Crystal  Space group  System  Functional  Remark  Cl–La nearest-neighbour bond length for charge -1 [angstrom]
cubic lanthanum sesquioxide  #206  Cl interstitial defect  DFT-HSE06  the guest may have taken a host atom's site  2.62